Crystal  Space group  System  Theory  Result
Zr2GaN  P63/mmc  Nb substituting for Zr, 1 in 16  HSE06 hybrid DFT  density of states N(E) averaged over approximately E_F ± 0.4 eV 0.304 states/eV per atom
cubic W3Cr  Fm-3m  Cr-site vanadium, 1/8 substitution  r2SCAN meta-GGA  density of states N(E) averaged over approximately E_F ± 0.4 eV 0.484 states/eV per atom
MnFe2Si  Fm-3m  Ca substituting for Mn, 1 in 8  SOGGA11  density of states N(E) averaged over approximately E_F ± 0.4 eV 0.846 states/eV per atom; spin polarization near the Fermi level 64.16 %; total spin moment m_s of the cell 19 μ_B; largest local magnetic moment (spin contribution) 2.630 μ_B
monoclinic NbW3S3Se5  Pm  neutral S vacancy (site 3 of 3), supercell of 24 atoms  MS-PBEl  density of states N(E) averaged over approximately E_F ± 0.4 eV 0.303 states/eV per atom
monoclinic ZrSn3S4Se4  C2/m  S-site Cl (next to 3 Sn), 1/8 substitution  DFT (PBEsol)  density of states N(E) averaged over approximately E_F ± 0.4 eV 0.196 states/eV per atom
orthorhombic ZrCu2Si2  Fmmm  -  r2SCAN meta-GGA  density of states N(E) averaged over approximately E_F ± 0.4 eV 0.235 states/eV per atom
cubic MgZrIrCo  F-43m  -  r2SCAN meta-GGA  density of states N(E) averaged over approximately E_F ± 0.4 eV 0.355 states/eV per atom
tetragonal HgInCl  I4/mmm  In-site Cd, 1/10 substitution  rVV10  density of states N(E) averaged over approximately E_F ± 0.4 eV 0.122 states/eV per atom
tetragonal Ni3Si  I4/mmm  neutral Ni vacancy (site 3 of 3), supercell of 32 atoms  r2SCAN+rVV10  density of states N(E) averaged over approximately E_F ± 0.4 eV 0.866 states/eV per atom
trigonal Pd2Ge  P31m  Pd-site Ga (11-fold site), 1/18 substitution  r2SCAN meta-GGA  density of states N(E) averaged over approximately E_F ± 0.4 eV 0.210 states/eV per atom
orthorhombic Ni8ZnSi2  Immm  -  DFT-LDA  density of states N(E) averaged over approximately E_F ± 0.4 eV 0.831 states/eV per atom
A15 Nb3Si  -  Nb-site Ni, 1/24 substitution  r2SCAN meta-GGA  density of states N(E) averaged over approximately E_F ± 0.4 eV 0.851 states/eV per atom